First-principles data

formula & system & functional & remark & Hf 4f7/2 core-level binding energy (CLBE, from the surface's pre-adsorption vacuum level, aligned to one measured peak) [eV] \\
\hline
amorphous HfO2 with 6.7 OH per nm² & surface Hf atom (bonded to 6 O, and to O of the adsorbate; 3.2 Å below the adsorbate-free surface's top heavy atom) beside intact adsorbed HCOOH, coverage 0.84 per nm² & PBEsol ΔSCF on r2SCAN+rVV10 geometries & its lab check passed, but had no case like this; one small patch, and a learned potential made the glass; its calibration, in a metal, may not carry over; at best metastable, as a reacted form is lower; less sure for a transition metal in a compound & 20.56 \\